1. a-SiO₂ slab with 4.1 surface OH per nm², methoxo(methyl)bis(methylcyclopentadienyl)hafnium adsorbed on a full inhibitor layer of butylphosphonic acid (bound by BuPO3H2 + OH* → PC4H10O3* + H2O; 3.4 per nm²), less one molecule per cell,, supercell area of 1.45 nm²: transition-state theory on optB88-vdW//r2SCAN+rVV10 (remark: not checked against measurements; a better pose may have been missed; one patch of a glass that a learned potential made; the slab has a lower form; with estimated vibrations) activation energy for molecular desorption from the Arrhenius equation at 250 °C 1.17 eV, log10 of the first-order rate constant for molecular desorption in s⁻¹ at 150 °C 4.8, log10 of the first-order rate constant for molecular desorption in s⁻¹ at 250 °C 7.5, log10 of the first-order rate constant for molecular desorption in s⁻¹ at 350 °C 9.3